{"formula": "Mo1 N2 Nb1", "sg": "P-6m2", "case": "(11-20)-oriented surface, 4.4-Å-thick slab", "xc": "PBE", "density of states within about 0.2 eV of the Fermi level [states/eV per atom]": 0.704}
{"formula": "Ge1 Ir1 Ni1 Si1", "sg": "Pmc2_1", "case": "(010)-oriented surface, 17.8-Å-thick slab", "xc": "rev-vdW-DF2", "remark": "doubtful", "density of states within about 0.2 eV of the Fermi level [states/eV per atom]": 0.315}
{"formula": "Hf4NiP", "sg": "P4/mcc", "case": "(101) surface, 8.0 Å film", "xc": "optB86b-vdW", "density of states within about 0.2 eV of the Fermi level [states/eV per atom]": 0.944}
{"formula": "HfMoSi", "sg": "Pnma", "case": "(100) surface, 10.4 Å film", "xc": "PBEsol", "density of states within about 0.2 eV of the Fermi level [states/eV per atom]": 0.642}
{"formula": "Ge2 Si4 Ta3", "sg": "C222", "xc": "PBE", "remark": "doubtful", "density of states within about 0.2 eV of the Fermi level [states/eV per atom]": 0.351}
{"formula": "Mo1 Re1 S2 Te2", "sg": "Cm", "case": "freestanding sheet, 1L nanosheet", "xc": "vdW-DF-cx", "density of states within about 0.2 eV of the Fermi level [states/eV per atom]": 0.505}
{"formula": "titanium monosilicide", "case": "slab cut parallel to the (100) plane, ~7 Å thick, outermost Ti replaced by V", "xc": "LDA", "density of states within about 0.2 eV of the Fermi level [states/eV per atom]": 0.921, "largest spin moment on one atom [μB]": 0.001}
{"formula": "breithauptite (nickel monoantimonide)", "sg": "P6_3/mmc", "case": "(10-10)-oriented surface, 6.8-Å-thick slab", "xc": "PBEsol", "density of states within about 0.2 eV of the Fermi level [states/eV per atom]": 0.834}
{"formula": "Mo1 Na1 O2", "sg": "R-3m", "xc": "PBE", "density of states within about 0.2 eV of the Fermi level [states/eV per atom]": 0.262, "mean Fermi velocity [10⁵ m/s]": 6.339}
{"formula": "aluminium diboride", "sg": "P6/mmm", "case": "(11-20)-oriented surface, 7.5-Å-thick slab", "xc": "rSCAN", "density of states within about 0.2 eV of the Fermi level [states/eV per atom]": 0.158}
{"formula": "B33 ZrNi", "sg": "Cmcm", "xc": "PW91", "density of states within about 0.2 eV of the Fermi level [states/eV per atom]": 0.711, "mean Fermi velocity [10⁵ m/s]": 3.060}
{"formula": "copper", "xc": "WC", "density of states within about 0.2 eV of the Fermi level [states/eV per atom]": 0.300, "mean Fermi velocity [10⁵ m/s]": 10.85}